Simulation summary

- hexagonal Zr2BTe (space group P63/mmc): DFT (PBEsol) lowest optical phonon at the zone centre (negative if imaginary) 91.85 cm⁻¹
- KRbReBr6 (space group F-43m): r2SCAN+SOC (remark: not the ground state) hole mass (harmonic mean over directions) 1.883 m_e, largest spin moment on one atom 2.425 μB, largest orbital moment on one atom, in size 0.017 μB
- SrAgBiSe3 (space group P21/m), (010) surface, 4.2 Å film: HLE17 electron affinity 4.13 eV
- tetragonal SrAg4 (space group I4/mmm): DFT (PBEsol) energy of formation -0.11 eV/atom
- monoclinic Cs2Zn2STe2 (space group C2/m): MS0 calculated band gap 1.64 eV
- hexagonal Hf5Ge4 (space group P63/mcm), neutral germanium vacancy (8-fold site), 36-atom cell, Ge-rich growth conditions: r2SCAN meta-GGA defect formation energy 0.98 eV
- TaWMo2N4 (space group P-3m1): rMS-RPBEl density of states within about 0.4 eV of the Fermi level 0.359 states/eV per atom
- tetragonal LaFeRuGe2 (space group I-4m2): SOGGA density of states within about 0.4 eV of the Fermi level 0.795 states/eV per atom